According to HSE06, BaSrMg2Zn2P4 (P21/m) has a frequency of the highest optical mode at Γ calculated with the HSE06 hybrid functional, neglecting LO–TO splitting of 396 cm-1, an IR intensity of the strongest mode (HSE06) of 775 km/mol per formula unit, a ΣI_IR/V (all modes, HSE06) of 23.98 km/mol per Å³, a fraction of the total IR intensity in the strongest line (HSE06) of 15 % and a strongest IR-active phonon frequency from the HSE06 hybrid functional of 192 cm-1.